First-principles data

Task: estimate the r2SCAN+rVV10 result for MgCd4S5 [I-4, no. 82].
Answer: basal-plane hole effective mass 1.0 m0 and c-axis hole effective mass 1.0 m0

Q: What does r2SCAN+rVV10 give for TlAs4O6Br [P6/mmm, no. 191]?
A: The basal-plane hole effective mass is 0.84 m0 and the c-axis hole effective mass is 3.3 m0.

Task: estimate the r2SCAN+U+rVV10 result for CsTl2WCl8 [P2/m, no. 10].
Answer: m*h (2° off [101]) 0.71 m0, m*h,b 0.85 m0 and m*h (14° off [10−1]) 27 m0

Q: What does r2SCAN+rVV10 give for Cs2NbAtBr5 [Fmm2]?
A: The c-axis hole effective mass is 8.4 m0, the m*h,b is 8.4 m0 and the effective hole mass parallel to a is 46 m0.

Task: estimate the r2SCAN+U result for Ba2InWO6 [I4/mmm, no. 139].
Answer: basal-plane hole effective mass 5.6 m0 and c-axis hole effective mass 6.1 m0

Task: estimate the r2SCAN result for CsAcNb2O7 [P4/mmm, no. 123].
Answer: basal-plane hole effective mass 1.7 m0

Task: estimate the r2SCAN+U result for SrAcMo2O8 [I-4m2, no. 119].
Answer: basal-plane hole effective mass 6.8 m0 and c-axis hole effective mass 20 m0

Task: estimate the r2SCAN+rVV10 result for Tl2UBr6 [P-1].
Answer: effective hole mass along a direction tilted 24° from the normal to the a–b plane 5.4 m0, effective hole mass along a direction 15° from the a axis 8.5 m0 and m*h (7° off [01−1]) 31 m0

Q: What does r2SCAN+rVV10 give for C10H8Cu3I3N2S [P-1, no. 2]?
A: The m*h (∥ [1−10]) is 2.5 m0.

Task: estimate the r2SCAN+rVV10 result for arsenic selenide [Pnma, no. 62].
Answer: m*h,b 0.79 m0, c-axis hole effective mass 2.5 m0 and effective hole mass parallel to a 11 m0

Task: estimate the r2SCAN result for TlAlO2 [R32].
Answer: basal-plane hole effective mass 1.5 m0 and c-axis hole effective mass 1.0 m0

Q: What does r2SCAN+rVV10 give for Rb3PmAc2Se6 [C2/m]?
A: The m*h,b is 0.87 m0, the effective hole mass parallel to a is 0.87 m0 and the mh* (⊥ ab plane) is 3.2 m0.

Q: What does r2SCAN+rVV10 give for RhS2O6F2 [P-1, no. 2]?
A: The m*h (8° off [110]) is 4.2 m0 and the m*h (10° off [1−10]) is 7.1 m0.

Task: estimate the r2SCAN result for NaSc2PaS6 [R3, no. 146].
Answer: basal-plane hole effective mass 2.8 m0 and c-axis hole effective mass 2.3 m0

Q: What does r2SCAN give for La6CmO12 [R-3]?
A: The basal-plane hole effective mass is 5.7 m0 and the c-axis hole effective mass is 18 m0.

Q: What does r2SCAN+U+rVV10 give for Na2MnI2Cl2 [C2/m, no. 12]?
A: The m*h,b is 0.49 m0, the effective hole mass along a direction 2° from the a axis is 5.8 m0 and the effective hole mass along a direction tilted 2° from the normal to the a–b plane is 26 m0.

Q: What does r2SCAN give for K3Tb(PO4)2 [P21/m, no. 11]?
A: The effective hole mass along a direction 4° from the a axis is 7.4 m0, the m*h,b is 10 m0 and the effective hole mass along a direction tilted 4° from the normal to the a–b plane is 17 m0.

Q: What does r2SCAN+rVV10 give for C3H9N3O2 [P212121, no. 19]?
A: The effective hole mass parallel to a is 2.9 m0, the c-axis hole effective mass is 10 m0 and the m*h,b is 14 m0.

Q: What does r2SCAN give for LiLa2HO3 [Immm, no. 71]?
A: The effective hole mass parallel to a is 0.62 m0 and the m*h,b is 0.79 m0.

Task: estimate the r2SCAN+rVV10 result for ScGaI4 [C2/m].
Answer: m* of holes at 7° from the c-axis 0.26 m0, m*h,b 0.51 m0 and hole effective mass mh* at 7° from the (100) normal 1.2 m0

Task: estimate the r2SCAN+rVV10 result for C3H12NNaO8P2 [P-1, no. 2].
Answer: m*h (30° off [11−1]) 8.7 m0 and m*h (18° off [1−11]) 13 m0

Q: What does r2SCAN+rVV10 give for Rb2K2HgBi2 [R-3m, no. 166]?
A: The basal-plane hole effective mass is 1.8 m0 and the c-axis hole effective mass is 2.3 m0.

Q: What does r2SCAN+U+rVV10 give for TlInVBr6 [P-31c, no. 163]?
A: The basal-plane hole effective mass is 16 m0 and the c-axis hole effective mass is 16 m0.

Task: estimate the r2SCAN+U result for Sc2CrVO6 [R3, no. 146].
Answer: basal-plane hole effective mass 25 m0